DFT results

Li3Sc3TcO8 (space group R-3m, no. 166) | HSE | calculated Eg 3.29 eV
Sm(CN2)Cl (space group P21/m, no. 11) | HSE (remark: 4f levels left out) | calculated Eg 4.56 eV
Ba3Pd3Sn (space group Cmcm, no. 63) | r²SCAN | optical reflectivity R at 450 nm 42 % | optical reflectivity R at 550 nm 45 % | optical reflectivity R at 633 nm 43 % | optical reflectivity R at 650 nm 44 %
KInI2 (space group P4/mmm, no. 123) | HSE | calculated min. direct gap 1.91 eV | calculated band gap with SOC 1.82 eV | calculated direct band gap with SOC 1.82 eV